cubic yttrium sesquioxide, H interstitial, charge 0, spin 1/2, about C3 symmetry, nucleus: Y with 6 O at 2.27 to 2.29 Å, 4.38 Å from the atom with the most spin, mean of 3 alike by r²SCAN on HSE06 geometries (remark: this charge is never the stable one; the isotropic part lacks core polarization) -> ⁸⁹Y isotropic hyperfine coupling constant -3.45 MHz, Y-89 axial HFCC b (A∥ = a_iso + 2b) -0.51 MHz